clean (110) surface of tungsten, surface W atom (bonded to 10 W, and to F of the adsorbate; level with the adsorbate-free surface's top heavy atom; one of 2 alike) beside reacted CF2 (split into CF (on W) and F (on W)), adsorption density 0.88 nm⁻²
functional: RPBE ΔSCF on r2SCAN+rVV10 geometries
remark: its lab check passed, but had no case like this; other products may be lower
W 4f7/2 core-level binding energy relative to E_F (calibrated against one experimental peak): 31.37 eV
binding energy offset of the tungsten 4f7/2 photoemission peak from the substrate's own peak: -0.02 eV